Simulation summary

Calculations on a Si vacancy near the SiO2/4H-SiC(11-20) interface (4H-SiC side of interface 1, depth 2.3 Å, site with 4 C neighbors) with DFT-r2SCAN (remark: one site in one model; shallow levels aren't counted; the defect moves or rebonds away from this site; its rebonding leaves an atom further out short of a bond; a broken-symmetry spin state) yield a most stable defect charge state at the valence-band edge of 4H-SiC of 2 e and a thermodynamically stable charge state with the Fermi level at the 4H-SiC CBM of -2 e.